DFT results

When formation of cyclo[C(CHCH)CHCHCHCH]* and H* from cyclo[C(CHCH$_{2}$)CHCHCHCH]* on the Ir(211) facet is calculated with r²SCAN+rVV10//rev-vdW-DF2 (remark: not checked against measurements), the ΔE$_{rxn}$ (species adsorbed separately) is -0.02 eV.

When the bond-breaking step MoI$_{2}$* → MoI* + I* on nitrogen-precovered molybdenum (110), 10.7 N nm⁻² (A = 1.12 nm²) is calculated with rev-vdW-DF2 (remark: this method puts whole depositions too far uphill; the surface itself rearranges; the layer rearranges into a lower form than its reference; the layer has a lower arrangement that the search missed), the ΔE$_{rxn}$ (species adsorbed separately) is -0.13 eV.

We ran r²SCAN+rVV10//rev-vdW-DF2 on the elementary step H$_{2}$_ads → 2 H_ads at the Al-terminated Al$_{3}$Ta(110) surface (remark: not checked against measurements) and found that its ΔE$_{rxn}$ (species adsorbed separately) is 0.15 eV.

When CH$_{3}$CH$_{2}$CHCH$_{2}$(a) → CH$_{3}$CHCHCH$_{2}$(a) + H(a) on the Rh(111) facet is calculated with r²SCAN+rVV10//rev-vdW-DF2 (remark: not checked against measurements; the slab's lower magnetic state isn't used), the ΔE$_{rxn}$ (species adsorbed separately) is -0.54 eV.